[r2SCAN+rVV10] CuPdBa2 (R3m, rhombohedral): λ_dip (reflectance) = 500 nm, reflectance at the dip = 34 %
[DFT (r2SCAN)] WScC2 (P6_3/mmc, hexagonal): λ_dip (reflectance) = 530 nm, reflectance at the dip = 33 %
[DFT (r2SCAN)] Ga8Yb3 (Immm, orthorhombic): λ_dip (reflectance) = 660 nm, reflectance at the dip = 50 %
[DFT (r2SCAN)] Ag2Mg15La2 (R-3m, rhombohedral): λ_dip (reflectance) = 490 nm, reflectance at the dip = 62 %
[DFT (r2SCAN)] ZnPt2Zr2 (P4/mbm, tetragonal): λ_dip (reflectance) = 460 nm, reflectance at the dip = 47 %
[DFT (r2SCAN)] SnPtSi (R-3m, rhombohedral): λ_dip (reflectance) = 490 nm, reflectance at the dip = 54 %
[DFT (r2SCAN)] EuMo2Ge2N (P4/mmm): λ_dip (reflectance) = 420 nm, reflectance at the dip = 47 %
[DFT (r2SCAN)] Al5Ba5Sb (P-6m2, hexagonal): λ_dip (reflectance) = 520 nm, reflectance at the dip = 46 %
[DFT (r2SCAN)] GaPtRuTi (I-4m2, tetragonal): λ_dip (reflectance) = 740 nm, reflectance at the dip = 50 %
[DFT (r2SCAN)] Sn3Ca3Sr4N2 (Cmmm, orthorhombic): λ_dip (reflectance) = 690 nm, reflectance at the dip = 36 %
[DFT (r2SCAN)] AuPdCa2As2 (P-6m2, hexagonal): λ_dip (reflectance) = 700 nm, reflectance at the dip = 33 %
[DFT (r2SCAN)] AlAuCuSc (F-43m, cubic): λ_dip (reflectance) = 410 nm, reflectance at the dip = 39 %